Computed values

RPBE on r2SCAN geometries run on Pd-site Bi in amorphous Pd80Si20, unweighted average over sites (remark: not checked against measurements; a learned potential made the glass; sites were chosen for an easy hop of the host's atom) finished: jump barrier into an adjacent palladium vacancy = 0.17 eV